DFT results

Task: estimate the HSE06+SOC result for p-type carriers in RbCdAuS$_2$ [Pcca].
Answer: maximum S²σ/τ at 600 K 13 ×10¹⁰ W/(m K² s)

Q: What does HSE06+SOC give for p-type carriers in Y$_2$HfO$_5$ [Cmcm]?
A: The maximum S²σ/τ at 600 K is 27 ×10¹⁰ W/(m K² s) and the maximum S²σ/τ at 900 K is 33 ×10¹⁰ W/(m K² s).

Task: estimate the r2SCAN+SOC result for p-type carriers in Sc$_2$GeO$_5$ [C2/c].
Answer: maximum S²σ/τ at room temperature 8.9 ×10¹⁰ W/(m K² s), maximum S²σ/τ at 600 K 10 ×10¹⁰ W/(m K² s) and maximum S²σ/τ at 900 K 10 ×10¹⁰ W/(m K² s)

Task: estimate the HSE06+SOC result for p-type carriers in AlSnSe [R-3m].
Answer: maximum S²σ/τ at 600 K 1.5 ×10¹⁰ W/(m K² s) and maximum S²σ/τ at 900 K 3.7 ×10¹⁰ W/(m K² s)

Task: estimate the r2SCAN+SOC result for holes in BaSi2O5 [Pnma] (remark: The holes are so heavy that they may hop rather than move in bands, which the calculation assumes).
Answer: maximum S²σ/τ at room temperature 7.0 ×10¹⁰ W/(m K² s)

Q: What does r2SCAN+SOC give for p-type carriers in Sr$_2$InF$_7$ [P2$_1$/c] (remark: The holes are so heavy that they may hop rather than move in bands, which the calculation assumes)?
A: The maximum S²σ/τ at room temperature is 1.9 ×10¹⁰ W/(m K² s), the maximum S²σ/τ at 600 K is 1.8 ×10¹⁰ W/(m K² s) and the maximum S²σ/τ at 900 K is 2.1 ×10¹⁰ W/(m K² s).

Task: estimate the HSE06+SOC result for conduction-band electrons in HfTe$_5$ [Cmcm].
Answer: maximum S²σ/τ at room temperature 88 ×10¹⁰ W/(m K² s) and maximum S²σ/τ at 600 K 170 ×10¹⁰ W/(m K² s)

Q: What does HSE06+SOC give for p-type carriers in W$_2$MoTe$_4$Se$_2$ [P3m1]?
A: The maximum S²σ/τ at room temperature is 2.4 ×10¹⁰ W/(m K² s), the maximum S²σ/τ at 600 K is 4.1 ×10¹⁰ W/(m K² s) and the maximum S²σ/τ at 900 K is 9.7 ×10¹⁰ W/(m K² s).

Task: estimate the r2SCAN+SOC result for p-type carriers in Bi$_2$Ge$_2$Se$_5$ [P-3m1] (remark: The undoped crystal's own electrons and holes change the coefficient by 10 μV/K or more up to 10¹⁹ per cm³ at 600 K and up to 10²⁰ at 900 K, and the second set's often at heavier doping and lower temperature too. Those values hang on the gap, and on giving electrons and holes the same relaxation time. r2SCAN usually makes a gap too narrow. HSE06 gives these bands a gap of 0.39 eV).
Answer: (S²σ/τ)_max at room temperature subject to abs(S) ≥ 100 μV/K 24 ×10¹⁰ W/(m K² s)

Q: What does HSE06+SOC give for holes in PbMgF6 [R-3] (remark: The holes are so heavy that they may hop rather than move in bands, which the calculation assumes)?
A: The maximum S²σ/τ at room temperature is 17 ×10¹⁰ W/(m K² s), the maximum S²σ/τ at 600 K is 14 ×10¹⁰ W/(m K² s) and the maximum S²σ/τ at 900 K is 13 ×10¹⁰ W/(m K² s).

Q: What does HSE06+SOC give for conduction-band electrons in LiSrBi [Pnma]?
A: The (S²σ/τ)_max at room temperature subject to abs(S) ≥ 100 μV/K is 11 ×10¹⁰ W/(m K² s).

Task: estimate the r2SCAN+SOC result for p-type carriers in Ba$_6$Mg$_7$F$_{26}$ [Immm] (remark: The holes are so heavy that they may hop rather than move in bands, which the calculation assumes).
Answer: maximum S²σ/τ at room temperature 3.8 ×10¹⁰ W/(m K² s), maximum S²σ/τ at 600 K 3.5 ×10¹⁰ W/(m K² s) and maximum S²σ/τ at 900 K 4.0 ×10¹⁰ W/(m K² s)

Task: estimate the HSE06+SOC result for holes in La2Ti2O7 [P21] (remark: The holes are so heavy that they may hop rather than move in bands, which the calculation assumes).
Answer: maximum S²σ/τ at 900 K 6.5 ×10¹⁰ W/(m K² s)

Q: What does r2SCAN+SOC give for p-type carriers in Sr$_2$ZnSbP [P2$_1$/m] (remark: The undoped crystal's own electrons and holes change the coefficient by 10 μV/K or more up to 10¹⁸ per cm³ at 900 K, and the second set's often at heavier doping and lower temperature too. Those values hang on the gap, and on giving electrons and holes the same relaxation time. r2SCAN usually makes a gap too narrow. HSE06 gives these bands a gap of 0.97 eV)?
A: The maximum S²σ/τ at 900 K is 17 ×10¹⁰ W/(m K² s).

Q: What does HSE06+SOC give for holes in SrZnOSe [P63mc]?
A: The (S²σ/τ)_max at room temperature subject to abs(S) ≥ 100 μV/K is 4.0 ×10¹⁰ W/(m K² s) and the (S²σ/τ)_max at T = 600 K subject to abs(S) ≥ 100 μV/K is 17 ×10¹⁰ W/(m K² s).

Task: estimate the HSE06+SOC result for p-type carriers in Mo$_3$Te$_2$S$_4$ [P3m1].
Answer: maximum S²σ/τ at room temperature 0.32 ×10¹⁰ W/(m K² s), maximum S²σ/τ at 600 K 0.70 ×10¹⁰ W/(m K² s) and maximum S²σ/τ at 900 K 0.64 ×10¹⁰ W/(m K² s)

Task: estimate the HSE06+SOC result for conduction-band electrons in As$_2$TeSe$_2$ [C2/m].
Answer: (S²σ/τ)_max at T = 900 K subject to abs(S) ≥ 100 μV/K 48 ×10¹⁰ W/(m K² s)

Q: What does HSE06+SOC give for p-type carriers in LiCa$_2$SiN$_3$ [P2$_1$/c]?
A: The maximum S²σ/τ at 600 K is 19 ×10¹⁰ W/(m K² s).

Task: estimate the HSE06+SOC result for p-type carriers in In$_2$Ga$_3$As$_3$S$_3$ [Pmm2].
Answer: (S²σ/τ)_max at room temperature subject to abs(S) ≥ 100 μV/K 5.7 ×10¹⁰ W/(m K² s)

Task: estimate the r2SCAN+SOC result for holes in Bi2Te2O5(TeO3)2 [P21/c] (remark: The holes are so heavy that they may hop rather than move in bands, which the calculation assumes).
Answer: maximum S²σ/τ at room temperature 4.8 ×10¹⁰ W/(m K² s), maximum S²σ/τ at 600 K 6.3 ×10¹⁰ W/(m K² s) and maximum S²σ/τ at 900 K 7.1 ×10¹⁰ W/(m K² s)

Task: estimate the HSE06+SOC result for conduction-band electrons in Cd$_5$TeSe$_4$ [P3m1].
Answer: maximum S²σ/τ at room temperature 1.3 ×10¹⁰ W/(m K² s), maximum S²σ/τ at 600 K 2.9 ×10¹⁰ W/(m K² s) and maximum S²σ/τ at 900 K 5.1 ×10¹⁰ W/(m K² s)

Task: estimate the HSE06+SOC result for p-type carriers in NaBa$_4$Bi$_3$O$_{12}$ [Im-3m].
Answer: maximum S²σ/τ at room temperature 40 ×10¹⁰ W/(m K² s), maximum S²σ/τ at 600 K 48 ×10¹⁰ W/(m K² s) and maximum S²σ/τ at 900 K 49 ×10¹⁰ W/(m K² s)

Task: estimate the HSE06+SOC result for p-type carriers in BaZrWO$_6$ [P-31c].
Answer: (S²σ/τ)_max at room temperature subject to abs(S) ≥ 100 μV/K 4.9 ×10¹⁰ W/(m K² s)

Task: estimate the HSE06+SOC result for conduction-band electrons in C$_{10}$H$_{24}$BrN$_2$NaO$_5$ [C2].
Answer: (S²σ/τ)_max at room temperature subject to abs(S) ≥ 100 μV/K 4.6 ×10¹⁰ W/(m K² s)

Task: estimate the HSE06+SOC result for p-type carriers in K$_2$ZnCr$_4$O$_{14}$·2H$_2$O [P-1] (remark: The holes are so heavy that they may hop rather than move in bands, which the calculation assumes).
Answer: maximum S²σ/τ at room temperature 4.7 ×10¹⁰ W/(m K² s), maximum S²σ/τ at 600 K 6.3 ×10¹⁰ W/(m K² s) and maximum S²σ/τ at 900 K 6.4 ×10¹⁰ W/(m K² s)

Q: What does r2SCAN+SOC give for conduction-band electrons in MgCd$_4$Te$_5$ [R3m]?
A: The maximum S²σ/τ at room temperature is 1.3 ×10¹⁰ W/(m K² s), the maximum S²σ/τ at 600 K is 3.5 ×10¹⁰ W/(m K² s) and the maximum S²σ/τ at 900 K is 6.1 ×10¹⁰ W/(m K² s).

Task: estimate the HSE06+SOC result for p-type carriers in CaNiO$_3$ [P6$_3$mc].
Answer: maximum S²σ/τ at room temperature 6.4 ×10¹⁰ W/(m K² s), maximum S²σ/τ at 600 K 29 ×10¹⁰ W/(m K² s) and maximum S²σ/τ at 900 K 49 ×10¹⁰ W/(m K² s)

Task: estimate the HSE06+SOC result for p-type carriers in double perovskite Sr$_2$CaWO$_6$ [P2$_1$/c] (remark: The holes are so heavy that they may hop rather than move in bands, which the calculation assumes).
Answer: maximum S²σ/τ at room temperature 13 ×10¹⁰ W/(m K² s), maximum S²σ/τ at 600 K 14 ×10¹⁰ W/(m K² s) and maximum S²σ/τ at 900 K 16 ×10¹⁰ W/(m K² s)

Q: What does HSE06+SOC give for holes in Rb3(B12H12)Cl [R-3m] (remark: The holes are so heavy that they may hop rather than move in bands, which the calculation assumes)?
A: The maximum S²σ/τ at room temperature is 12 ×10¹⁰ W/(m K² s), the maximum S²σ/τ at 600 K is 13 ×10¹⁰ W/(m K² s) and the maximum S²σ/τ at 900 K is 13 ×10¹⁰ W/(m K² s).

Task: estimate the r2SCAN+SOC result for electrons in (NH4)2SrFe(CN)6 [P21/c] (remark: The electrons are so heavy that they may hop rather than move in bands, which the calculation assumes).
Answer: maximum S²σ/τ at room temperature 7.2 ×10¹⁰ W/(m K² s), maximum S²σ/τ at 600 K 7.7 ×10¹⁰ W/(m K² s) and maximum S²σ/τ at 900 K 8.0 ×10¹⁰ W/(m K² s)

Task: estimate the r2SCAN+SOC result for conduction-band electrons in Hg$_5$SeS$_4$ [P3m1] (remark: The undoped crystal's own electrons and holes change the coefficient by 10 μV/K or more up to 10¹⁹ per cm³ at 300 K, up to 10¹⁹ at 600 K and up to 10¹⁹ at 900 K, and the second set's often at heavier doping and lower temperature too. Those values hang on the gap, and on giving electrons and holes the same relaxation time. r2SCAN can close a real gap).
Answer: maximum S²σ/τ at room temperature 1.7 ×10¹⁰ W/(m K² s), maximum S²σ/τ at 600 K 2.9 ×10¹⁰ W/(m K² s) and maximum S²σ/τ at 900 K 4.8 ×10¹⁰ W/(m K² s)

Q: What does r2SCAN+SOC give for conduction-band electrons in alpha-BaCaAlF$_7$?
A: The maximum S²σ/τ at room temperature is 3.1 ×10¹⁰ W/(m K² s), the maximum S²σ/τ at 600 K is 8.1 ×10¹⁰ W/(m K² s) and the maximum S²σ/τ at 900 K is 14 ×10¹⁰ W/(m K² s).